{"formula": "Ne", "sg": "Fm-3m", "case": "at 4 GPa", "xc": "evGW0@r2SCAN", "theoretical band gap [eV]": 20.98, "expt.": "Ne (solid, Fm-3m) at ambient pressure: band gap 21.42 eV (exciton absorption spectrum)"}